Simulation summary

GGA-PBEsol predicts that Na2SrPbCl6 (R3) has a volume of 28.2 Å³/atom.
r²SCAN predicts that WTi5 (R32) (in the WAl5 lattice) has a lowest optical phonon at the zone centre (negative if imaginary) of 71.90 cm⁻¹.